monoclinic ZrO2 (P21/c), Cl on O's site next to interstitial F, charge -1, spin 1/2, on the O site with 3 Zr at a mean 2.09 Å, about C1 symmetry, nucleus: Zr with 7 O at 2.06 to 2.28 Å, 3.16 Å from the atom with the most spin by DFT-HSE06 (remark: hardly checked against measurements for such a metal; much of the isotropic part may be the PAW potential's error; the isotropic part is numerically unsure by about 3 MHz; the orbital term is left out, and may be large; the isotropic part lacks core polarization) => ⁹¹Zr principal hyperfine coupling constant of smallest magnitude 14.4 MHz, ⁹¹Zr principal hyperfine coupling constant of intermediate magnitude 26.8 MHz, ⁹¹Zr principal hyperfine coupling constant of largest magnitude 32.3 MHz